Computed values

DFT (LDA) predicts that cubic NbMn<sub>4</sub>Mg (space group F-43m) has a net magnetic moment μ of 0.00 μB per atom.

DFT (PBEsol) predicts that monoclinic Ag<sub>2</sub>ZnSiS<sub>3</sub>Se (space group Cm) has a Debye temperature from elastic constants of 256.4 K.